When Sr3YMg4 [P4/mmm] is calculated with r2SCAN, the absorption cross section per particle volume (C_abs/V) for a small sphere immersed in water, 400 to 700 nm is 30 μm²/μm³ and the absorption cross section per particle volume (C_abs/V) for a small sphere immersed in water, 700 to 1350 nm is 9.4 μm²/μm³.
When ScIr3Ge7 [R-3c] is calculated with r2SCAN, the absorption cross section per particle volume (C_abs/V) for a small sphere immersed in water, 400 to 700 nm is 7.9 μm²/μm³ and the absorption cross section per particle volume (C_abs/V) for a small sphere immersed in water, 700 to 1350 nm is 2.4 μm²/μm³.
We ran r2SCAN on La2Ru3Ge5 [Ibam, No. 72] and found that its absorption cross section per particle volume (C_abs/V) for a small sphere immersed in water, 400 to 700 nm is 12 μm²/μm³ and its absorption cross section per particle volume (C_abs/V) for a small sphere immersed in water, 700 to 1350 nm is 5.1 μm²/μm³.
When Y2Rh5SnSi2 [P4/mbm, No. 127] is calculated with r2SCAN, the absorption cross section per particle volume (C_abs/V) for a small sphere immersed in water, 400 to 700 nm is 17 μm²/μm³ and the absorption cross section per particle volume (C_abs/V) for a small sphere immersed in water, 700 to 1350 nm is 5.3 μm²/μm³.
We ran r2SCAN on Mg2HfTi [R3m, No. 160] and found that its absorption cross section per particle volume (C_abs/V) for a small sphere immersed in water, 400 to 700 nm is 13 μm²/μm³ and its absorption cross section per particle volume (C_abs/V) for a small sphere immersed in water, 700 to 1350 nm is 2.9 μm²/μm³.
When Ca2MgPd2 [Immm, No. 71] is calculated with r2SCAN, the absorption cross section per particle volume (C_abs/V) for a small sphere immersed in water, 400 to 700 nm is 34 μm²/μm³ and the absorption cross section per particle volume (C_abs/V) for a small sphere immersed in water, 700 to 1350 nm is 6.4 μm²/μm³.
When Y2AgZn7 [P-4m2] is calculated with r2SCAN, the absorption cross section per particle volume (C_abs/V) for a small sphere immersed in water, 400 to 700 nm is 29 μm²/μm³ and the absorption cross section per particle volume (C_abs/V) for a small sphere immersed in water, 700 to 1350 nm is 3.1 μm²/μm³.
We ran r2SCAN on Pt2Cu5Zn [Pbam, No. 55] and found that its absorption cross section per particle volume (C_abs/V) for a small sphere immersed in water, 400 to 700 nm is 18 μm²/μm³ and its absorption cross section per particle volume (C_abs/V) for a small sphere immersed in water, 700 to 1350 nm is 3.4 μm²/μm³.
When Sc2ZrCu4Ge4 [Immm] is calculated with r2SCAN, the absorption cross section per particle volume (C_abs/V) for a small sphere immersed in water, 400 to 700 nm is 11 μm²/μm³ and the absorption cross section per particle volume (C_abs/V) for a small sphere immersed in water, 700 to 1350 nm is 5.4 μm²/μm³.
When Sr2Cu4AgGe3 [P-4m2, No. 115] is calculated with r2SCAN, the absorption cross section per particle volume (C_abs/V) for a small sphere immersed in water, 400 to 700 nm is 27 μm²/μm³ and the absorption cross section per particle volume (C_abs/V) for a small sphere immersed in water, 700 to 1350 nm is 6.4 μm²/μm³.
When CaGaSb [Cmcm, No. 63] is calculated with r2SCAN+rVV10, the absorption cross section per particle volume (C_abs/V) for a small sphere immersed in water, 400 to 700 nm is 7.4 μm²/μm³ and the absorption cross section per particle volume (C_abs/V) for a small sphere immersed in water, 700 to 1350 nm is 2.1 μm²/μm³.
When Au2AgAl [I4/mmm, No. 139] is calculated with r2SCAN, the absorption cross section per particle volume (C_abs/V) for a small sphere immersed in water, 400 to 700 nm is 20 μm²/μm³ and the absorption cross section per particle volume (C_abs/V) for a small sphere immersed in water, 700 to 1350 nm is 2.2 μm²/μm³.